Computed values

HSE06-D3(BJ)//r²SCAN+rVV10 run on amorphous Si3N4 with surface densities of 4.3 NH2 and 4.3 NH per nm², 1,2,4-triazole adsorbed, supercell area of 1.16 nm² (remark: not checked against measurements; one patch of a glass that a learned potential made; the slab has a lower form) finished: adsorption energy for molecular (undissociated) adsorption, negative if favourable = -1.12 eV
rev-vdW-DF2 run on reaction MoH2Cp2* + H* → MoH2(Cp)* + CpH* on Mo(110) (remark: this method puts whole depositions too far uphill) finished: Δ_rE for separately adsorbed species = -1.28 eV
TASK on r²SCAN geometries run on ZnSe [F-43m], antiphase boundary on (110), after sliding sideways from the ideal structure, repeated every 30 Å (remark: not checked against measurements) finished: computed reference band gap, defect-free bulk = 2.937 eV
PBEsol on r²SCAN geometries run on amorphous HfO2 capacitor with TiN(001) electrodes and 5.2 excess O atoms per nm², N vacancy (in the electrode's outer plane; nearest its centre are O at 0.1 Å, Ti at 2.2 Å and Ti at 2.2 Å) in a stack (remark: atoms' shifts narrowly missed their lab check; one small model of the interface; the stack has a lower, rebuilt form; atoms move off their sites) finished: defect-induced initial-state O 1s core-level shift for one atom 2.5 Å from the defect center = 0.15 eV, defect-induced initial-state O 1s core-level shift for one atom 2.6 Å from the defect center = 0.28 eV, defect-induced N 1s BE shift without final-state effects (one atom 2.9 Å from the defect center, 3rd highest signed value of the 3 site types there) = 0.08 eV, initial-state N 1s binding-energy shift caused by the defect (mean over 2 atoms 2.9 Å from the defect's centre, the 2nd highest in value of 3 sorts there) = 0.20 eV, defect-induced chemical shift of the nitrogen 1s binding energy (initial state, one atom, highest value among 3 environments at 2.9 Å from the defect centre) = 0.41 eV, change in N 1s binding energy on introducing the defect (initial-state model, 2-atom average for the lower-valued of 2 kinds of site 3.0 Å from the defect centre) = 0.12 eV
r²SCAN-D4//ωB97X-D3(BJ) run on the gas-phase dissociative electron attachment e⁻ + CH2FCF3 → CH2FCF2⁻ (as loosely held pieces) + F, parent molecule: 1,1,1,2-tetrafluoroethane (remark: not checked against measurements) finished: thermodynamic energy threshold E_thr at 0 K = 3.20 eV
LDA run on rutile-structured TiO2 with 2 gadolinium substituted for titanium and 1 missing oxygen atom per 16 formula units, energetically most favorable arrangement found, no external stress, P1 space group, axes of the rutile parent cell with a ≤ b, single-domain fixed-cell response at 0 K (remark: the same calculation in r2SCAN+rVV10 missed its lab check; the rutile cell is partly reconstructed; the rutile cell can't hold a distortion that may lower it; the cell is polar, so this may be a frozen ferroelectric's response; undoped rutile TiO2 comes out much too soft) finished: min. principal dielectric constant (static) = 35.4, middle eigenvalue of ε_static = 65.5, ε_static (largest eigenvalue) = 162
LDA run on wurtzite AlN alloyed with Zn and Si at 8.33% and 8.33% of the cation sites, respectively, biaxially strained (+2%) (0001) film, single Al40Zn4Si4N48 SQS, coherent polarization reversal through the layered hexagonal phase (remark: the same calculation in r2SCAN+rVV10 missed its lab check; real films switch at far lower fields) finished: intrinsic coercive field from max. dE/dP along the path, forward switching = 28.2 MV/cm, intrinsic coercive field from the maximum slope of the switching path, backward = 28.8 MV/cm
PBE0-D3(BJ) on r²SCAN+rVV10 geometries run on a-C:H with 36 at.% H (modeled as C96H54), reaction C=C + H2O → C(OH)-CH of one molecule with one C=C bond, at one 1.34 Å bond picked as typical, with the attacked C bonded to 1 H and 2 C, and the double bond's other C to 1 H and 2 C at angles of 119° and 121° to the bond (remark: barely checked against measurements; the glass is a bond-switching model; probably about 0.2 eV too low, to judge by coupled cluster on molecules) finished: TS energy (relative to the isolated molecule and bare glass) = 2.82 eV, barrier height from the molecule's lowest-energy configuration adjacent to the bond = 2.71 eV
transition-state theory on optB88-vdW//r²SCAN+rVV10 run on clean Cu(111), reaction Ru(EtCp)2 → Ru(EtCp)* + EtCp* (Ru(EtCp)2 = bis(ethylcyclopentadienyl)ruthenium) at a full inhibitor layer of 1-octanethiol (bound by OctSH → C8H17S* + ½ H2; 6.1 per nm²), less one molecule per cell,, in-plane cell area 1.48 nm², pressure of the gas 10 Pa (remark: not checked against measurements; from a constrained structure, not a true saddle; the final products' energy is unknown; the inhibitors move aside, over an unknown barrier; with estimated vibrations) finished: log10 of net reaction events per site per second at 150 °C, disregarding competing reactions = -64.4, log10 of net reaction events per site per second at 250 °C, disregarding competing reactions = -52.2, log10 of net reaction events per site per second at 350 °C, disregarding competing reactions = -43.8
rev-vdW-DF2//r²SCAN+rVV10 run on fluorinated anatase TiO2(101), with 5.2 terminal F and 5.2 bridging F per nm², etch step *TiF2 + *O + HF(g) + H2O(g) → *TiF2-F + *O-H + H2O(g) (HF splitting its H-F bond over TiF2 and O, with H2O as the proton's relay), 1.16 nm² cell (remark: not checked against measurements; the product is barely a minimum) finished: reaction energy from the separated reactants to the adsorbed products, before desorption = -0.04 eV, desorption energy (E_des) of the gas-phase product = 0.67 eV
LDA on r²SCAN+rVV10 geometries run on paired Al_Hf and V_O at the 180° DW on (010) in o-HfO2 (Pca2_1), with tetragonal displacements continuing across the wall and no slip of the polar layers, defect associate of charge +1 occupying (0, 0, 0) and (-0.25, -0.25, 0.25) in reduced coordinates of the nonpolar parent, 3-fold coordinated oxygen site, 53 Å² of wall per associate (remark: not checked against measurements; the wall slides freely from some places; the wall is held partway through a step, so it depends on the defects' spacing; uncorrected for its images' field, which can attract the wall) finished: defect–domain-wall binding energy (positive = attractive) = 1.298 eV
LAK + defect scattering theory run on nickel disilicide (NiSi2) [Fm-3m, No. 225], Ni interstitial (Ni(i)) (remark: not checked against measurements; the real crystal may never be dilute in its defects) finished: dilute-limit defect resistivity per at.% = 8.35 μΩ cm per at.%